DFT results

Within LAK + Landauer transport, the [12̄10](101̄4) symmetric tilt GB (tilt axis, then GB plane) in hcp Hf (remark: the same calculation in r2SCAN missed its lab check) is found to have a specific resistance (resistance × area) of 2.60 fΩ m², a ⟨R⟩, average electron reflection probability of 58.7 % and a ballistic Landauer conductance per unit area of 0.2263 ×10¹⁵ S/m².
Within r2SCAN, Ru in an interstitial position in α-aluminium oxide [R3̄c] (overall spin moment 0 μB when the defect charge is +2, 1 μB when it is +1) is found to have a ΔQ in the one-dimensional configuration coordinate diagram (+2/+1) of 1.61 amu^½ Å and a maximum atomic displacement between charge states +2 and +1 of 0.19 Å.
Y substituting for Sn in α-tin(II) oxide (each chemical potential set to the energy per atom of the pure element) was studied in rev-vdW-DF2 with HSE06 band edges (remark: an unsure finite-size correction; not checked against measurements), where its defect formation energy with E_F halfway between the VBM and CBM equals -3.43 eV and its defect charge state q (E_F at midgap) equals 1 e.
Within r2SCAN+rVV10, lone W atom on a substrate-free h-BN monolayer having a divacancy (at its landing site) (remark: this method missed its lab check) is found to have a distance from the sheet's mid-plane of 0.80 Å.
Within PBEsol (partly with r2SCAN force constants) + T-matrix and Boltzmann transport, a substitutional N atom in diamond-cubic germanium [Fd3̄m] (q = -1, without phonon-carrier scattering) (remark: the same calculation in r2SCAN missed its lab check on dopants that give free carriers; from a small supercell, whose images affect the defect strongly; the host's gap nearly or wholly closes in this functional; the force constants are rough) is found to have a defect density threshold for 10% suppression of κ_ph at T = 300 K of 2.9e+19 cm⁻³ and a defect density threshold for 50% suppression of κ_ph at T = 300 K of 4.1e+20 cm⁻³.
the anation of aqueous [AlF(H₂O)₅]²⁺ by F⁻ yielding [AlF₂(H₂O)₄]⁺ + H₂O was studied in r2SCAN-D4/SMD//B3LYP-D4 with no outer waters (remark: the same calculation in ωB97M-V/SMD missed its lab check; the method's mean absolute error on like measurements is 8.8 log units), where its lg K for complex formation at 25 °C equals 24.8.
Within PBE0-D3(BJ)//ωB97X-D3(BJ), the gas-phase ligand exchange AlF3 + Al(CH3)3 → Al(CH3)F2 + Al(CH3)2F (remark: not checked against measurements) is found to have an enthalpy of reaction at 298 K of -39.4 kJ mol⁻¹.
Within r2SCAN+rVV10, La-doped wurtzite GaN with La on 16.7% of cation sites (σ = 0, single SQS configuration, Ga₄₀La₈N₄₈) (remark: not checked against measurements) is found to have an open-circuit longitudinal sound velocity along the c axis of 6.87 km s⁻¹.
Within HSE06 on r2SCAN geometries, a Zn atom (bonded to 4 O; 3.30 Å from the defect) at an O vacancy holding two H (charge +2; as one H on metal and a hydroxyl; the missing O was bonded to 1 In and 3 Zn; nearest metals Zn at 1.9 Å, Zn at 2.2 Å, In at 2.3 Å, Zn at 2.8 Å and Zn at 3.1 Å) in amorphous ternary oxide containing indium and zinc in a mole ratio of 1 to 5 (remark: such values missed their lab check; a learned potential made the glass) is found to have a ⁶⁷Zn quadrupolar coupling constant C_Q of 26.0 MHz.
CH adsorbed on Al-terminated θ-CuAl2(001) was studied in optB88-vdW//rev-vdW-DF2 (remark: the same calculation in rev-vdW-DF2 missed its lab check), where its formation energy w.r.t. CH₄(g) + H₂(g) equals 0.63 eV.
Within r2SCAN, the 96 O atoms in amorphous InGaZnO4 of low density (5.24 g/cm³) (defect-free, quenched sample 8) (remark: not checked against measurements; a learned potential made the glass) is found to have an initial-state O 1s core-level shift (CLS) from the mean binding energy of all O sites, averaged over the 4 with 3 In nearest neighbours of -0.28 eV, a mean initial-state O 1s core-level shift (CLS) of the 4 sites with 3 In and 1 Ga nearest neighbours, relative to the mean binding energy of all O sites of 0.24 eV, an initial-state O 1s core-level shift (CLS) from the mean binding energy of all O sites, averaged over the 3 with 4 In nearest neighbours of 0.22 eV, a mean initial-state O 1s core-level shift (CLS) of the 8 sites with 1 In and 2 Ga nearest neighbours, relative to the mean binding energy of all O sites of 0.19 eV, a site-averaged initial-state O 1s core-electron binding energy (CEBE) shift in the 1 In + 1 Ga + 1 Zn coordination environment (17 sites, zero at the mean of all O) of -0.09 eV and a site-averaged initial-state O 1s core-electron binding energy (CEBE) shift in the 1 In + 1 Ga + 2 Zn coordination environment (3 sites, zero at the mean of all O) of 0.32 eV.
one Ni atom on a free-standing 1H-MoSe₂ sheet with an isolated Mo vacancy was studied in r2SCAN+rVV10 (remark: this method missed its lab check), where its maximum binding energy over all sites, relative to the free atom (positive = bound) equals 7.22 eV, its transition-state energy for penetration relative to the free atom equals -7.04 eV, its lowest-energy-site energy with respect to bulk nickel equals -2.37 eV, its relative energy of the pass-through transition state (zero: Ni atom in its bulk) equals -2.19 eV, its relative energy of the deepest site (zero: adatom on pristine sheet) equals -4.38 eV and its transition-state energy of through-layer migration, adatom on the pristine layer as reference equals -4.20 eV.
outward diffusion of H at the Ru/Si-terminated CsCl-type RuSi(110) surface (1.4 H atoms/nm², from its most stable site 2.15 to 4.3 Å deep to that up to 2.15 Å deep) was studied in RPBE on rescaled rev-vdW-DF2 geometries (remark: not checked against measurements), where its overall activation energy (no ZPE) equals 0.17 eV.
a free-standing (111) film of 5 cation layers cut from cubic (Fm-3m) ZrO2 (in-plane lattice relaxed, with areas as cut, bare, held to its symmetry) was studied in r2SCAN+rVV10 (remark: not checked against measurements; keeps its phase only while its symmetry is held), where its average bond length in cation layer 1 from the surface (averaged over both surfaces) equals 2.182 Å, its average bond length in cation layer 2 from the surface (averaged over both surfaces) equals 2.182 Å and its average bond length in cation layer 3 from the surface (averaged over both surfaces) equals 2.186 Å.
As on Si's site at the Frank partial of interstitial type in elemental silicon (Si) [Fd3̄m] (Burgers vector 1/3⟨111⟩, line along ⟨110⟩, fault plane (111), core structure: 5/7 ring, with every atom fourfold, one defect per 15.4 Å of line) was studied in r2SCAN, where its distance between As and its closest neighboring atom at the core, charge +1 equals 2.31 Å, its net atomic charge of As at the dislocation core from Löwdin population analysis, charge state +1 equals 0.08 e, its lowest-energy site to core center distance (q = +1) equals 3.4 Å and its ΔV/V (Voronoi) of its most favorable site in the clean core (q = +1) equals -11.2 %.
Within scalar-relativistic Hartree-Fock, a neutral Cr atom interacting with a neutral Mo atom in vacuum (pair energy minus the sum of the isolated-atom energies, lowest state found) (remark: not checked against measurements) is found to have a pair potential V(r) at r = 0.25 Å of 10331.1 eV, a pair potential V(r) at r = 0.3 Å of 6832.6 eV, a pair potential V(r) at r = 0.35 Å of 4553.2 eV, a pair potential V(r) at r = 0.4 Å of 3171.0 eV, a pair potential V(r) at r = 0.45 Å of 2279.4 eV and a pair potential V(r) at r = 0.5 Å of 1670.8 eV.